{"compound": "TbN (terbium(III) nitride)", "space_group": "Fm3̄m", "system": "(311) facet, top layer a half-occupied layer of Tb, then N, from the bulk band edges", "method": "HSE06", "remark": "4f levels left out", "IP [eV]": 2.7}
{"compound": "Rb₂UO₂Cl₄·2H₂O (010) surface", "space_group": "P1̄", "system": "top layer Cl, then H, from the bulk band edges", "method": "HSE06", "IP [eV]": 8.1}
{"compound": "AgGaO₄Pd (101) surface", "space_group": "Imma", "system": "top layer a half-occupied layer of Ga, then Ag, from the bulk band edges", "method": "HSE06", "IP [eV]": 5.5}
{"compound": "As₄In₂MgSn (101) surface", "space_group": "I4̄2m", "system": "top layer a half-occupied layer of Mg, then As, from the bulk band edges", "method": "r2SCAN+rVV10", "IP [eV]": 5.0}
{"compound": "Ge₇SnTe₈ (011̄5) surface", "space_group": "R3m", "system": "top layer 4 Te, then 3 Ge, from the bulk band edges", "method": "HSE06", "IP [eV]": 4.5}
{"compound": "Ba₂Sb₂Zn (010) surface", "space_group": "Ibam", "system": "top layer Ba, then Sb, from the bulk band edges", "method": "HSE06", "IP [eV]": 3.1}
{"compound": "Al₂N₄Sr₃ (010) surface", "space_group": "Pnna", "system": "top layer a half-occupied layer of SrAl, then N, from the bulk band edges", "method": "HSE06", "IP [eV]": 2.1}
{"compound": "CaCuO₁₂P₄ (111̄) surface", "space_group": "C2/c", "system": "top layer O (out of PO), then a half-occupied layer of P, 3 O, P (out of PO) and O, from the bulk band edges", "method": "HSE06", "IP [eV]": 10.1}
{"compound": "Ba2SrCaSe4", "space_group": "P2/m", "system": "(20-1) surface, ending in half a plane of SrCa over Se, from the bulk band edges", "method": "r2SCAN+rVV10", "IP [eV]": 4.1}
{"compound": "Cs₃H₅Mg (110) surface", "space_group": "I4/mcm", "system": "top layer Cs₂H₂, then Cs, from the bulk band edges", "method": "r2SCAN", "IP [eV]": 3.6}
{"compound": "AgCa₂FeO₃Se (102) surface", "space_group": "P4/nmm", "system": "top layer a half-occupied layer of O, then Fe, a half-occupied layer of O and Ca, from the bulk band edges", "method": "r2SCAN", "IP [eV]": 4.4}
{"compound": "S₂SeSr₆Te₃ (131) surface", "space_group": "C2/m", "system": "top layer S2SeSr6Te3, then S2SeSr6Te3, from the bulk band edges", "method": "HSE06", "IP [eV]": 4.7}
{"compound": "C₄H₄BrCsN₂O₃ (100) surface", "space_group": "P2₁/c", "system": "top layer H, then H and O, from the bulk band edges", "method": "r2SCAN+rVV10", "IP [eV]": 5.9}
{"compound": "Ti2Pt2AlSb", "space_group": "I-42d", "system": "(001) surface, ending in 2 Pt over Ti2AlSb, from the bulk band edges", "method": "HSE06", "IP [eV]": 5.3}
{"compound": "F₈Mg₂Pd (111̄) surface", "space_group": "C2/m", "system": "top layer F, then F, from the bulk band edges", "method": "HSE06", "IP [eV]": 11.6}
{"compound": "Ge4Se3S", "space_group": "Pmn21", "system": "(010) surface, ending in Ge2Se2 over Ge2SeS, from the bulk band edges", "method": "HSE06", "IP [eV]": 4.6}